Task: estimate the DFT-r2SCAN result for Hf6IrIn2 [P-62m].
Answer: Drude plasma energy ħΩ_p 3.45 eV, RMS Fermi velocity 3.40 ×10⁵ m/s, ρ0 × λ 15.3 ×10⁻¹⁶ Ω m², plasma frequency along the direction where it is lowest 1.88 eV, maximum Drude plasma frequency 5.35 eV and best-axis ρλ 7.09 ×10⁻¹⁶ Ω m²

Q: What does DFT-r2SCAN give for hafnium titanium antimonide (Hf3TiSb2) [Immm]?
A: The Drude plasma energy ħΩ_p is 2.44 eV, the RMS Fermi velocity is 3.75 ×10⁵ m/s, the ρ0 × λ is 33.6 ×10⁻¹⁶ Ω m², the plasma frequency along the direction where it is lowest is 2.36 eV, the maximum Drude plasma frequency is 2.49 eV and the best-axis ρλ is 32.1 ×10⁻¹⁶ Ω m².

Task: estimate the DFT-r2SCAN result for La3Mg2Ga9 intermetallic [Immm].
Answer: Drude plasma energy ħΩ_p 3.08 eV, RMS Fermi velocity 5.15 ×10⁵ m/s, ρ0 × λ 30.2 ×10⁻¹⁶ Ω m², plasma frequency along the direction where it is lowest 2.51 eV, maximum Drude plasma frequency 3.35 eV and best-axis ρλ 26.2 ×10⁻¹⁶ Ω m²

Task: estimate the DFT-r2SCAN result for Ba3NiSn4 intermetallic [Pmmn].
Answer: Drude plasma energy ħΩ_p 2.18 eV, RMS Fermi velocity 3.09 ×10⁵ m/s, ρ0 × λ 35.3 ×10⁻¹⁶ Ω m², plasma frequency along the direction where it is lowest 1.75 eV, maximum Drude plasma frequency 2.56 eV and best-axis ρλ 25.4 ×10⁻¹⁶ Ω m²